First-principles data

Cu10Hg2Sb4S13 (#121), zinc-for-copper substitution (Zn_Cu) (site 1 of 3), 1 in 10 | RPBE (remark: doubtful: it includes the strain energy of another functional's geometry) | substitution energy -0.7 eV
Ta2HfAlC2 (P-6m2), Ga substituting for Al (next to 6 Al and 6 Ta), 1 in 6 | PET-MAD-S 1.6 (machine-learned potential) | substitution energy 0.1 eV
MgZn4SSe4 (#8), iodine-for-selenium substitution (I_Se) (site 3 of 4), 1 in 12 | GGA-PBE (remark: doubtful) | substitution energy 1.9 eV
K2PtC2 (#164), gold-for-platinum substitution (Au_Pt), 1 in 6 | PET-OMat-S (machine-learned potential) | substitution energy 0.7 eV